| formula | space group | case | method | remark | result |
|---|---|---|---|---|---|
| CdHg2ZnTe4 | Pmm2 | - | MACE-MPA-0 (machine-learned potential) | without LO-TO splitting | maximum zone-center phonon frequency (no LO-TO splitting) 153 1/cm |
| AlB₂P₂As | Imm2, #44 | at 7.5 GPa | PBEsol | without LO-TO splitting | maximum zone-center phonon frequency (no LO-TO splitting) 726 1/cm |
| K₂SCl₆ | C2/m, #12 | - | PET-MAD-S 1.6 (machine-learned potential) | - | G_VRH 10.97 GPa; VRH-averaged elastic modulus E 27.16 GPa; Poisson's ratio from the Hill-averaged bulk and shear moduli 0.238; isotropic aggregate VP 3.697 km/s; vt (polycrystal) 2.167 km/s; Debye temperature (elastic) 243.0 K |
| GaBNSb | Cm | - | HISS | - | V/N 14.6 A^3/atom |
| KLiZrF₆ | P312, #149 | - | LDA | without LO-TO splitting | maximum zone-center phonon frequency (no LO-TO splitting) 586 1/cm |
| ordered In₁.₅Ga₀.₅Sb | P3̄m1, #164 | - | PBEsol | - | density of electronic states g(E) within roughly 0.4 eV on either side of the Fermi level 0.372 states/eV per atom; highest Γ-point phonon frequency of the simulation cell 122.6 1/cm; ΔH_mix relative to In₂Sb (P63/mmc) and Ga₂Sb (P63/mmc) 15.10 meV per atom |
| RbCl₃ | R3̄m, #166 | - | MACE-MPA-0+D3(BJ) (machine-learned potential) | - | formation energy per atom -1.22 eV atom⁻¹ |
| RhB₂ | Pmmn, #59 | - | HSE06 | - | V/N 9.1 A^3/atom |